DFT results

## Cr2B3 (space group Cmcm), B migration by the vacancy mechanism, path: the easiest
r2SCAN on a learned potential's paths results
migration barrier: 0.81 eV

## Cu3AsS4(100) (space group No. 215), terminated by half a layer of Cu over 2 S
DFT (r2SCAN) results
displacement of surface copper atoms away from the middle of the slab: -1.05 Å

## YbAgSi (space group P-62m), (0001) surface, ending in Ag3Si2 over Yb3Si
DFT (r2SCAN) results
WF: 4.75 eV

## Zn3Mo2O9 (space group No. 11), molybdenum-on-zinc antisite, Wyckoff position 2e at (0.35, 0.25, 0.2)
hybrid DFT (HSE06) results
remark: further charges may be stable
trap level E_t − E_v (+1/0): 4.04 eV
trap depth E_c − E_t (+1/0): 0.45 eV

## AgPdZr2F11(100) (space group No. 12), terminated by F over F and 2 F
DFT (r2SCAN) results
displacement of surface fluorine atoms away from the middle of the slab: -0.09 Å

## B2 MgAu (space group Pm-3m), (100) surface, ending in Mg over Au
DFT (r2SCAN) results
WF: 3.26 eV

## C16H16CdN6O8 (space group P-1)
r2SCAN+rVV10 results
bulk layer spacing d: 5.47 Å
shortest distance between atoms in adjacent layers: 2.24 Å

## BiB2O4F (space group No. 145), fluorine-on-oxygen antisite, Wyckoff position 3a (0.15, 0.59, 0.31)
r2SCAN with HSE06 band edges results
remark: further charges may be stable
trap level E_t − E_v (+1/−1): 4.29 eV
trap depth E_c − E_t (+1/−1): 1.66 eV

## 4H-SiC, complex formed by vanadium replacing silicon and phosphorus replacing carbon
DFT (r2SCAN) results
lowest total energy found for defects 3.15 Å apart minus that of the nearest pair in the +2 charge state: 0.60 eV
lowest total energy found for defects 3.61 Å apart minus that of the nearest pair in the +2 charge state: 0.64 eV
lowest total energy found for defects 4.4 Å apart minus that of the nearest pair in the +2 charge state: 0.58 eV

## TlAlGeS3 (space group No. 11), nitrogen replacing sulfur, site 2e, (x, y, z) = (0.64, 0.25, 0.4), μ limit with the lowest defect E_form
r2SCAN with HSE06 band edges results
E_form at the VBM (q = 0): 1.77 eV
E_form at the VBM (q = -1): 1.78 eV

## Cu0.492Al0.508 (space group No. 225), disordered solid solution
DFT (r2SCAN) results
ΔH_f: -0.10 eV per atom

## In3AsP2 (space group No. 9), phosphorus vacancy, Wyckoff position 4a (0.38, 0.42, 0.13)
r2SCAN+rVV10 with HSE06 band edges results
remark: further charges may be stable
ZPL energy for hole capture by the -1 charge state: 0.68 eV
d_FC (hole capture, initial charge state -1): 0.25 eV
avg. phonon energy (h⁺ capture at q = -1): 13 meV
Huang–Rhys factor S (lower bound, hole capture, q = -1): 19.2
ΔE_b (classical, nonradiative hole capture, q = -1): 0.19 eV
E_em (radiative h⁺ capture, initial charge -1): 0.43 eV

## BiPS4(101) (space group No. 73), terminated by BiS4 over S, from the bulk band edges
r2SCAN+rVV10 results
IP: 6.15 eV

## corundum (Al2O3), complex formed by nitrogen replacing oxygen and calcium replacing aluminum
DFT (r2SCAN) results
remark: the host may rearrange around Ca_Al–N_O(+2)
pair binding energy for (Ca_Al–N_O)[+2] from Ca_Al[0] + N_O[+2] (positive if bound): 2.66 eV

## Co2B (space group No. 140), dilute-limit Zn incorporation
DFT (r2SCAN) results
remark: it replaces Co
ΔH_soln (at solute saturation): 0.83 eV
volume change of the host lattice: 2.2 Å³ per solute atom

## Zn0.9Cd0.1Te (space group P63mc), random alloy
hybrid DFT (HSE06) results
calculated fundamental gap including spin–orbit effects: 1.97 eV
calculated band gap bowing parameter: 0.38 eV